Calculations on the reaction SiH4(g) → SiH3* + H* (dissociative adsorption) at the two atoms of one dimer (bare Ge and bare Ge) on clean Si0.5Ge0.5(001)-2×1, strained to the lattice of Si (−2.0%) (2.36 nm² cell) with r2SCAN+rVV10 (remark: one random arrangement of the alloy) yield a new Si-Ge bond length in the product of 2.37 Å and a new H-Ge bond length in the product of 1.54 Å.

Calculations on the reaction SiH2Cl2(g) → SiHCl2* + H* (dissociative adsorption) at the two atoms of one dimer (bare Ge and bare Ge) on clean Ge(001)-2×1 with +1.5% in-plane biaxial strain (periodic surface cell, 2.64 nm²) with r2SCAN+rVV10 yield a new Si-Ge bond length in the product of 2.36 Å and a new H-Ge bond length in the product of 1.54 Å.